First-principles data

Within rev-vdW-DF2//r2SCAN+rVV10, the reaction O-Fe(C5H5)* + N2H4 → O-Fe(NHNH2)* + CpH (co-reactant's ligand exchange; following O-H* + FeCp2 → O-Fe(C5H5)* + CpH; the grafted Fe is bonded to one O and one OH of the surface) on α-cristobalite SiO₂(101) with single silanols (one OH per surface Si) at 4.9 per nm² (A = 1.63 nm² per surface cell) (remark: not checked against measurements) is found to have a ΔE_ads before reaction (negative if bound) of -1.06 eV, an energy of the separated products relative to the separated reactants of 0.59 eV, a ΔE_rxn from the separated reactants to the separated products, at the most favourable site found of 0.53 eV, an energy of the adsorbed products relative to the separated reactants, before desorption of -0.51 eV and an E_des (product) of 1.10 eV.